Calculated properties

Within optB88-vdW, MgZr2Rh in P4mm (at 1.5 GPa) is found to have a theoretical bandgap energy of 0.0 eV. CaSnS<sub>3</sub> in Pnma was studied in DFT-r2SCAN, where its mean atomic volume equals 22 Å³/atom. Within HSE12, Ge4Si3C in Pm (-2.4% biaxial strain in the (100) plane) is found to have a theoretical bandgap energy of 0.0 eV. Sn<sub>3</sub>Ge<sub>2</sub>Pb in I-4m2 was studied in SevenNet-0 (machine-learned potential), where its G<sub>VRH</sub> equals 7.52 GPa, its VRH-averaged elastic modulus E equals 21.11 GPa, its C<sub>11</sub> equals 44.49 GPa, its C<sub>12</sub> equals 29.19 GPa, its C<sub>13</sub> equals 32.93 GPa and its C<sub>33</sub> equals 51.55 GPa. monoclinic InGaAl4N6 in No. 8 was studied in DFT-PBEsol, where its mean atomic volume equals 11 Å³/atom. GeO2 in I41/amd was studied in DFT-HSE06 (remark: doubtful: it includes the strain energy of another functional's geometry), where its enthalpy of formation equals -1.6 eV/atom. As measured, GeO2 (phase not stated) has a formation enthalpy of -538 kJ/mol (298 K). WRu<sub>3</sub> in P4/mmm was studied in rev-vdW-DF2, where its enthalpy of formation equals 0.1 eV/atom. RbKCsRhH<sub>6</sub> in P3m1 was studied in rev-vdW-DF2, where its enthalpy of formation equals -0.3 eV/atom.